DFT results

crystal & case & theory & remark & result \\
\hline
polar orthorhombic (Pca21) ZrO2 with Tb on 12.5% of the cation sites and compensating vacancies on 3.12% of the O sites & stress-free, one quasi-random Zr28Tb4O62 cell, single domain, axis 1 the long one and 3 along the polarization as counted from fluorite & r²SCAN & not checked against measurements; a more distorted form of the stress-free polar phase is lower & piezoelectric tensor component e$_{33}$ -0.91 C m⁻²; piezoelectric tensor component e$_{31}$ -0.59 C m⁻²; piezoelectric tensor component e$_{32}$ -1.18 C m⁻²; piezoelectric tensor component e$_{15}$ -0.02 C m⁻²; piezoelectric tensor component e$_{24}$ 0.80 C m⁻² \\
wurtzite polymorph of GaN with P substituting for 2.08 of every 100 anions & single-domain configuration, supercell of Ga$_{48}$PN$_{47}$, σ$_{ij}$ = 0 for all components & PBEsol & not checked against measurements & piezoelectric tensor component e$_{33}$ 0.71 C m⁻²; piezoelectric tensor component e$_{31}$ -0.41 C m⁻²; piezoelectric tensor component e$_{15}$ -0.28 C m⁻²; e$_{31}$,f -0.58 C m⁻² \\
polar orthorhombic (Pca21) ZrO2 with Zn on 3.12% of the cation sites and compensating vacancies on 1.56% of the O sites & (001) film at +2% biaxial strain, one quasi-random Zr31ZnO63 cell, single domain, axis 1 the long one and 3 along the polarization as counted from fluorite & r²SCAN & not checked against measurements & piezoelectric tensor component e$_{33}$ -1.93 C m⁻²; piezoelectric tensor component e$_{31}$ -3.26 C m⁻²; piezoelectric tensor component e$_{32}$ -2.22 C m⁻²; piezoelectric tensor component e$_{15}$ -0.58 C m⁻²; piezoelectric tensor component e$_{24}$ 0.52 C m⁻² \\
Hf$_{0.5}$Zr$_{0.5}$O$_{2}$ in the polar orthorhombic (Pca2₁) phase with anion-site N (3.12%) and compensating vacancies on 1.56% of the O sites & film orientation (001), biaxial strain -2%, alloy model: one Hf$_{16}$Zr$_{16}$O$_{61}$N$_{2}$ SQS, domain state: single, tensor axes: 1 = long axis, 3 = P direction from the fluorite reference & PBEsol & not checked against measurements; functionals disagree widely & piezoelectric tensor component e$_{33}$ -0.51 C m⁻² \\
Pca2₁ HfO$_{2}$ with 12.5% Y on cation sites, compensated by vacancies on 3.12% of O sites & film orientation (111), biaxial strain -2%, alloy model: one Hf$_{28}$Y$_{4}$O$_{62}$ SQS, domain state: single, tensor axes: 1 = long axis, 3 = P direction from the fluorite reference & LDA & not checked against measurements & piezoelectric tensor component e$_{33}$ -1.19 C m⁻²; piezoelectric tensor component e$_{31}$ -0.16 C m⁻²; piezoelectric tensor component e$_{32}$ -1.02 C m⁻²; piezoelectric tensor component e$_{15}$ 0.20 C m⁻²; piezoelectric tensor component e$_{24}$ 0.75 C m⁻² \\
orthorhombic ZrO$_{2}$ (Pca21, No. 29) with 12.5% of its cations replaced by Al, one (001) cation plane being filled before the adjacent one is started, and 3.12% of its O sites left vacant to balance the charge & at zero stress, Zr$_{28}$Al$_{4}$O$_{62}$ supercell without domain walls, tensor axes: 1 long axis, 3 along P (P = 0 in fluorite) & LDA & not checked against measurements & piezoelectric tensor component e$_{33}$ -1.23 C m⁻²; piezoelectric tensor component e$_{31}$ -0.83 C m⁻²; piezoelectric tensor component e$_{32}$ -1.51 C m⁻²; piezoelectric tensor component e$_{15}$ -0.06 C m⁻²; piezoelectric tensor component e$_{24}$ 1.07 C m⁻² \\